Calculations on NiCu [#59] with PBEsol+SOC yield a DOS near EF (about ±0.4 eV) of 1.255 states/eV per atom, a max. atomic spin moment ms of 0.241 Bohr magnetons and a magnitude of the largest atomic orbital magnetic moment of 0.023 Bohr magnetons.
Calculations on SrCaY2Au4Zn4 [#12] with r2SCAN meta-GGA (remark: doubtful: the average over energy may be far from the value at the Fermi level itself, and can even change the other way) yield a DOS near EF (about ±0.4 eV) of 0.582 states/eV per atom.
Calculations on ZrAgZn [#187] with OFR2 yield a DOS near EF (about ±0.4 eV) of 0.550 states/eV per atom.
Calculations on TaAu [#123] ((3,3) superlattice) with r2SCAN meta-GGA yield a DOS near EF (about ±0.4 eV) of 0.554 states/eV per atom, a Drude plasma energy ħω_p averaged over directions of 4.053 eV, a bare in-plane plasma frequency ωp,ab of 4.345 eV, a Drude plasma energy ħω_p along the c axis of 3.393 eV, a direction-averaged resistivity scaling figure of merit (ρ0λ) of 15.52 10⁻¹⁶ Ω m² and an in-plane ρ0 × λ (⊥ c) of 13.29 10⁻¹⁶ Ω m².
Calculations on NbRh2Zn [#69] with r2SCAN meta-GGA yield a DOS near EF (about ±0.4 eV) of 0.365 states/eV per atom.
With optB88-vdW, we obtain for Nb4Co3Ir5 [#10] a DOS near EF (about ±0.4 eV) of 1.348 states/eV per atom, a spin polarisation in the vicinity of the Fermi level of -4.47 % and a max. atomic spin moment ms of 0.346 Bohr magnetons.
With r2SCAN meta-GGA, we obtain for L12 Pt3Ni [Pm-3m] a DOS near EF (about ±0.4 eV) of 1.204 states/eV per atom, a spin polarisation in the vicinity of the Fermi level of -40.49 %, an ω_max(Γ) of the simulation cell of 224.6 cm^-1 and a max. atomic spin moment ms of 1.052 Bohr magnetons.
With r²SCAN-L, we obtain for LaNi4Ge [#65] a DOS near EF (about ±0.4 eV) of 0.657 states/eV per atom.
With r2SCAN meta-GGA, we obtain for MnInSn [#47] a DOS near EF (about ±0.4 eV) of 0.526 states/eV per atom, an ω_max(Γ) of the simulation cell of 213.2 cm^-1 and a max. atomic spin moment ms of 3.741 Bohr magnetons.
Calculations on Fe2SnSi3 [#107] with DFT (PBEsol) yield a DOS near EF (about ±0.4 eV) of 0.497 states/eV per atom, a spin polarisation in the vicinity of the Fermi level of 14.67 %, a shear modulus (VRH average) of 93.53 GPa, a VRH-averaged elastic modulus E of 234.8 GPa, an ω_max(Γ) of the simulation cell of 476.6 cm^-1 and a max. atomic spin moment ms of 0.146 Bohr magnetons.
Calculations on Cu2In [C2/c] with HSE06 hybrid DFT yield a DOS near EF (about ±0.4 eV) of 0.241 states/eV per atom and an ω_max(Γ) of the simulation cell of 200.9 cm^-1.
With vdW-DF2, we obtain for Pt2Pd2Zn [#12] a DOS near EF (about ±0.4 eV) of 0.962 states/eV per atom.
With DFT (PBEsol), we obtain for AuAg2In [#22] a DOS near EF (about ±0.4 eV) of 0.293 states/eV per atom.
Calculations on ZrTi3Se8 [#166] with OFR2 yield a DOS near EF (about ±0.4 eV) of 0.248 states/eV per atom.
Calculations on HfZr5C3N3 [#156] with AM05 yield a DOS near EF (about ±0.4 eV) of 0.259 states/eV per atom.
With DFT (PBEsol), we obtain for Pt9CdIn2 [#164] a DOS near EF (about ±0.4 eV) of 0.737 states/eV per atom.